amorphous Si–Ta–O (31.4 at.% Si, 1.7 at.% Ta and 66.9 at.% O) by DFT-r2SCAN (remark: a learned potential made the glass) → computed band gap including tail states 4.905 eV
non-crystalline SiO₂-SrO-MgO (26 mol% SrO and 25 mol% MgO, balance SiO₂) by DFT-HSE06 (remark: a learned potential made the glass) → computed band gap including tail states 5.381 eV
non-crystalline Si₀.₉₁Mg₀.₀₉O₁.₉₁ by DFT-HSE06 (remark: a learned potential made the glass) → computed band gap including tail states 5.868 eV
non-crystalline SiO₂-MgO-Ta₂O₅ (41.7 mol% MgO and 7 mol% Ta₂O₅, balance SiO₂) by DFT-HSE06 (remark: a learned potential made the glass) → computed band gap including tail states 5.019 eV
amorphous Al65Si23La12 oxide by DFT-HSE06 (remark: a learned potential made the glass) → computed band gap including tail states 5.313 eV
non-crystalline Si₀.₆₃Al₀.₃₂Ti₀.₀₅OxNy (N/(N+O) = 0.09) by DFT-HSE06 (remark: a learned potential made the glass) → computed band gap including tail states 4.049 eV
non-crystalline Al₂O₃-SiO₂-Sc₂O₃ (33.3 mol% SiO₂ and 8.3 mol% Sc₂O₃, balance Al₂O₃) by DFT-HSE06 (remark: a learned potential made the glass) → computed band gap including tail states 5.448 eV
non-crystalline Al₂O₃/Ta₂O₅-doped SiO₂ (12.5 mol% Al₂O₃ and 6.5 mol% Ta₂O₅) by DFT-HSE06 (remark: a learned potential made the glass) → computed band gap including tail states 5.151 eV
non-crystalline Si₀.₄₉Y₀.₄₂Ti₀.₀₉OxNy (N/(N+O) = 0.14) by DFT-HSE06 (remark: a learned potential made the glass) → computed band gap including tail states 3.810 eV
non-crystalline La₀.₅₁Si₀.₄₁Ti₀.₀₈OxNy (N/(N+O) = 0.27) by DFT-HSE06 (remark: a learned potential made the glass) → computed band gap including tail states 3.960 eV
amorphous Mg55Si45 oxynitride with 22% N by DFT-HSE06 (remark: a learned potential made the glass) → computed band gap including tail states 4.279 eV
non-crystalline Si₀.₈₅Al₀.₁₅OxNy (N/(N+O) = 0.3) by DFT-HSE06 (remark: a learned potential made the glass) → computed band gap including tail states 4.903 eV
non-crystalline SiO₂-MgO-La₂O₃-Al₂O₃ (33.5 mol% MgO, 10.2 mol% La₂O₃ and 9.6 mol% Al₂O₃, balance SiO₂) by DFT-HSE06 (remark: a learned potential made the glass) → computed band gap including tail states 5.614 eV
amorphous Si62Al26Y12 oxynitride with 5% N by DFT-HSE06 (remark: a learned potential made the glass) → computed band gap including tail states 5.324 eV
amorphous Si78Al22 oxynitride with 37% N by DFT-HSE06 (remark: a learned potential made the glass) → computed band gap including tail states 4.815 eV
non-crystalline Si₀.₄₇La₀.₄₄Mg₀.₀₉OxNy (N/(N+O) = 0.18) by DFT-HSE06 (remark: a learned potential made the glass) → computed band gap including tail states 4.608 eV
non-crystalline Si₀.₆₈Mg₀.₃₂OxNy (N/(N+O) = 0.18) by DFT-HSE06 (remark: a learned potential made the glass) → computed band gap including tail states 4.629 eV
non-crystalline Al₀.₅₅Si₀.₄₅OxNy (N/(N+O) = 0.24) by DFT-r2SCAN (remark: a learned potential made the glass) → computed band gap including tail states 3.616 eV
non-crystalline SiO₂-La₂O₃-Sc₂O₃-Ta₂O₅ (23.5 mol% La₂O₃, 16.2 mol% Sc₂O₃ and 7.4 mol% Ta₂O₅, balance SiO₂) by DFT-HSE06 (remark: a learned potential made the glass) → computed band gap including tail states 5.592 eV
non-crystalline Si₀.₈₉Mg₀.₁₁O₁.₈₉ by DFT-HSE06 (remark: a learned potential made the glass) → computed band gap including tail states 5.892 eV
non-crystalline La₂O₃-SiO₂-Al₂O₃ (39.1 mol% La₂O₃ and 17.2 mol% Al₂O₃, balance SiO₂) by DFT-HSE06 (remark: a learned potential made the glass) → computed band gap including tail states 5.515 eV
amorphous Si59Al29Y7Ti5 oxynitride with 28% N by DFT-HSE06 (remark: a learned potential made the glass) → computed band gap including tail states 3.777 eV
non-crystalline SiO₂-SrO (35 mol% SrO, balance SiO₂) by DFT-r2SCAN (remark: a learned potential made the glass) → computed band gap including tail states 4.304 eV
non-crystalline Si₀.₆₃Sc₀.₃Ti₀.₀₇OxNy (N/(N+O) = 0.38) by DFT-HSE06 (remark: a learned potential made the glass) → computed band gap including tail states 3.398 eV
amorphous Mg56Si33Al6Ti5 oxide by DFT-HSE06 (remark: a learned potential made the glass) → computed band gap including tail states 5.063 eV
non-crystalline Si₀.₅₃La₀.₄₇OxNy (N/(N+O) = 0.05) by DFT-HSE06 (remark: a learned potential made the glass) → computed band gap including tail states 5.321 eV
non-crystalline MgO-SiO₂ (49 mol% SiO₂, balance MgO) by DFT-HSE06 (remark: a learned potential made the glass) → computed band gap including tail states 5.303 eV
non-crystalline Al₀.₅₈Si₀.₄₂OxNy (N/(N+O) = 0.24) by DFT-r2SCAN (remark: a learned potential made the glass) → computed band gap including tail states 3.429 eV
non-crystalline SrO-SiO₂-Al₂O₃ (37.4 mol% SiO₂ and 17 mol% Al₂O₃, balance SrO) by DFT-HSE06 (remark: a learned potential made the glass) → computed band gap including tail states 5.211 eV
non-crystalline Si₀.₅₇Ta₀.₃₃Al₀.₁OxNy (N/(N+O) = 0.17) by DFT-r2SCAN (remark: a learned potential made the glass) → computed band gap including tail states 2.850 eV
non-crystalline Y₂O₃/La₂O₃-doped SiO₂ (13.9 mol% Y₂O₃ and 6.6 mol% La₂O₃) by DFT-r2SCAN (remark: a learned potential made the glass) → computed band gap including tail states 4.679 eV
non-crystalline La₀.₄₉Si₀.₃₉Al₀.₁₂OxNy (N/(N+O) = 0.31) by DFT-HSE06 (remark: a learned potential made the glass) → computed band gap including tail states 4.040 eV